[r2SCAN+rVV10] monoclinic ZrO2, space group P21/c, with Zn on 3.12% and W on 3.12% of cation sites, relaxed lattice parameters and positions (zero stress), one Zr30ZnWO64 SQS, no configurational averaging: mean Born effective charge of Zn = 2.66 e, mean Born effective charge of Zr = 5.32 e, mean Born effective charge of W = 6.80 e, mean Born effective charge of O = -2.64 e
[rev-vdW-DF2] Ru(cyclo[C(CHCH3)CHCHCHCH])(EtCp) adsorbed on Al-terminated RuAl(100) (remark: this method missed its lab check; a bond is so stretched that an adsorbate may be little more than its pieces): formation energy (against Ru(s), CH4(g) and H2(g)) = 12.61 eV
[B2GP-PLYP-D3(BJ)//ωB97X-D3(BJ)] CH2SiH3 → SiH3CH + H (gas phase), parent molecule: silylmethyl radical (remark: not checked against measurements): bond dissociation energy at 0 K = 4.36 eV
[r2SCAN+rVV10] bare monoclinic ZrO2(-111), surface Zr atom (bonded to 6 O, and to N of the adsorbate; 1.3 Å below the adsorbate-free surface's top heavy atom) beside intact adsorbed pyridine, coverage 0.75 per nm²: shortest bond length Zr-O = 2.08 Å, longest bond length Zr-O = 2.23 Å, bond length Zr-N (to the adsorbate) = 2.41 Å